Pt$_{4}$NiGa (Cmmm), spin polarisation off; BLYP; density of states within about 0.4 eV of the Fermi level 0.889 states/eV per atom
NbPt$_{4}$S$_{6}$Se$_{4}$ (P3m1), +0.8% [11$\bar{2}$0] uniaxial strain; HSE06 hybrid DFT; density of states within about 0.4 eV of the Fermi level 0.130 states/eV per atom